## CsBa2Ta3O10 (P4/mmm), W on Ta's site, site 2h at 0.5 0.5 0.21, in the growth that favours it most
r²SCAN with HSE06 band edges results
remark: further charges may be stable
energy of defect formation with the Fermi level at the gap centre: -1.06 eV

## MnSe4TiV (#8)
r2SCAN meta-GGA results
rms vibrational amplitude of manganese along a single axis at T = 298 K: 0.106 angstrom
rms vibrational amplitude of titanium along a single axis at T = 298 K: 0.088 angstrom
rms vibrational amplitude of vanadium along a single axis at T = 298 K: 0.087 angstrom
rms vibrational amplitude of selenium along a single axis at T = 298 K: 0.084 angstrom